Calculated properties

TiNbMnRu [F-43m], (1 1 0) facet, 6.5 Å thick by r2SCAN meta-GGA (remark: doubtful) -> density of electronic states g(E) within roughly 0.2 eV on either side of the Fermi level 0.788 states/eV per atom, spin polarization P close to the Fermi level -26.51 %, largest atomic spin magnetic moment 3.619 μB
WPd2 [Immm], (1 0 0) facet, 5.5 Å thick by DFT-LDA -> density of electronic states g(E) within roughly 0.2 eV on either side of the Fermi level 0.547 states/eV per atom
Pd2B [Pnnm], (0 0 1) facet, 6.2 Å thick by DFT-LDA (remark: doubtful) -> density of electronic states g(E) within roughly 0.2 eV on either side of the Fermi level 0.429 states/eV per atom
Y5InAl4 [P4/mmm], (1 1 0) facet, 10.1 Å thick by SOGGA -> density of electronic states g(E) within roughly 0.2 eV on either side of the Fermi level 0.592 states/eV per atom
BaPd2Ge [P63/mmc], (11-20) surface, 6.6 Å film by vdW-DF3-opt1 -> density of electronic states g(E) within roughly 0.2 eV on either side of the Fermi level 0.697 states/eV per atom
Mg7Sn [I4/mmm] by r2SCAN meta-GGA -> density of electronic states g(E) within roughly 0.2 eV on either side of the Fermi level 0.348 states/eV per atom
Ra2YMoO6 [Fm-3m] by r²SCAN+rVV10 -> density of electronic states g(E) within roughly 0.2 eV on either side of the Fermi level 0.391 states/eV per atom
Sc3Co2Zn [P4/mmm], (101) surface, 8.9 Å film by mBEEF -> density of electronic states g(E) within roughly 0.2 eV on either side of the Fermi level 0.870 states/eV per atom
Nb3MoAl2C2 [P3m1], (11-20) facet, 7.7 Å thick by HSE06 hybrid DFT -> density of electronic states g(E) within roughly 0.2 eV on either side of the Fermi level 0.317 states/eV per atom
ScZr2Zn6, (10-10) slab, thickness ≈ 13 Å, indexed as {11-20} in the underlying hexagonal cell, In substituted for the outermost Zn by DFT-LDA -> density of electronic states g(E) within roughly 0.2 eV on either side of the Fermi level 0.833 states/eV per atom
CaCu2Al [P63/mmc], (10-10) facet, 10.9 Å thick by DFT-LDA (remark: doubtful) -> density of electronic states g(E) within roughly 0.2 eV on either side of the Fermi level 0.435 states/eV per atom
Ti4AgZn, (110) slab, around 8 angstroms thick, outermost silver swapped out for gold by DFT (PBEsol) -> density of electronic states g(E) within roughly 0.2 eV on either side of the Fermi level 0.979 states/eV per atom, spin polarization P close to the Fermi level 11.34 %, largest atomic spin magnetic moment 0.842 μB
RhCo [P-3m1] by HSE06 hybrid DFT -> density of electronic states g(E) within roughly 0.2 eV on either side of the Fermi level 0.511 states/eV per atom, spin polarization P close to the Fermi level -20.25 %, largest atomic spin magnetic moment 2.203 μB
Rh3CuZn2, (010) slab, t_film ≈ 13 Å, surface ∥ parent {110}_cubic, outermost Cu → Au by HSE06 hybrid DFT -> density of electronic states g(E) within roughly 0.2 eV on either side of the Fermi level 0.641 states/eV per atom
SrAu2Al2, (100) slab, film thickness ~9 Å, plane indexed on the ordered lattice, In replacing the outermost Al atoms by GAM -> density of electronic states g(E) within roughly 0.2 eV on either side of the Fermi level 0.586 states/eV per atom
CaPtSi [Pnma], (010) surface, 8.7 Å film by r2SCAN meta-GGA -> density of electronic states g(E) within roughly 0.2 eV on either side of the Fermi level 0.421 states/eV per atom
Pt4AgZn5 [P4/mmm] by DFT (PBEsol) -> density of electronic states g(E) within roughly 0.2 eV on either side of the Fermi level 0.237 states/eV per atom, Voigt–Reuss–Hill shear modulus 67.88 GPa, E_Hill 180.3 GPa, c11 300.3 GPa, c12 94.25 GPa, c13 145.8 GPa
BaMn2PAs [I4mm], (1 0 0) facet, 5.7 Å thick by DFT (PBEsol) -> density of electronic states g(E) within roughly 0.2 eV on either side of the Fermi level 0.683 states/eV per atom, spin polarization P close to the Fermi level -29.71 %, largest atomic spin magnetic moment 2.785 μB
Zr3Zn2O [P4132], (001) surface, 7.2 Å film by HSE06 hybrid DFT -> density of electronic states g(E) within roughly 0.2 eV on either side of the Fermi level 0.506 states/eV per atom
Sc2Mn2Ga2C [C2/m], (0 1 0) facet, 8.2 Å thick by r2SCAN meta-GGA (remark: doubtful: the cells may be in different spin or electronic states, so their differences needn't come from the stated change) -> density of electronic states g(E) within roughly 0.2 eV on either side of the Fermi level 0.515 states/eV per atom, spin polarization P close to the Fermi level 1.07 %
Fe4CoGa [P4/mmm] by N12 -> density of electronic states g(E) within roughly 0.2 eV on either side of the Fermi level 0.894 states/eV per atom, spin polarization P close to the Fermi level -60.31 %, largest atomic spin magnetic moment 2.578 μB
SrCa2Zn3 [P4/mmm], (1 1 0) facet, 10.4 Å thick by r²SCAN+rVV10 -> density of electronic states g(E) within roughly 0.2 eV on either side of the Fermi level 0.844 states/eV per atom
Nb2Co7 [C2/m], (0 0 1) facet, 5.8 Å thick by DFT (PBEsol) -> density of electronic states g(E) within roughly 0.2 eV on either side of the Fermi level 1.518 states/eV per atom, spin polarization P close to the Fermi level -53.28 %, largest atomic spin magnetic moment 1.484 μB
Co3Cu2Al8 [Cmmm], (1 1 0) facet, 19.6 Å thick by r2SCAN meta-GGA -> density of electronic states g(E) within roughly 0.2 eV on either side of the Fermi level 0.356 states/eV per atom